We ran PBEsol on orthorhombic SrPtAl2 (space group No. 63) and found that its net moment is 0.0 μB/atom.
When tetragonal CsAu2Zn2 (space group No. 139) is calculated with r2SCAN+rVV10, the net moment is 0.0 μB/atom.
When orthorhombic K2Li3InS4 (space group No. 72) is calculated with r2SCAN, the net moment is 0.0 μB/atom.
When orthorhombic Ir3ZnB2 (space group No. 47) is calculated with r2SCAN, the net moment is 0.0 μB/atom.
When trigonal K2InO (space group No. 164) is calculated with optB86b-vdW, the net moment is 0.0 μB/atom.
When monoclinic Pt2AuBi6 (space group No. 8) is calculated with r2SCAN+rVV10, the net moment is 0.0 μB/atom.
When scheelite-type SrZnF4 is calculated with r2SCAN+rVV10, the net moment is 0.0 μB/atom.
We ran r2SCAN+rVV10 on Ta2SiB2 (space group Pmmn) and found that its net moment is 0.0 μB/atom.
We ran r2SCAN on rhombohedral Ti4Cd5N3 (space group No. 160) and found that its net moment is 0.0 μB/atom.
We ran r2SCAN on tetragonal LaCuAl3 (space group No. 107) and found that its net moment is 0.0 μB/atom.
When PaAs2 (space group P4/nmm) is calculated with PBE, the net moment is 0.0 μB/atom.
We ran r2SCAN+rVV10 on trigonal CdAs2O6 (space group No. 162) and found that its net moment is 0.0 μB/atom.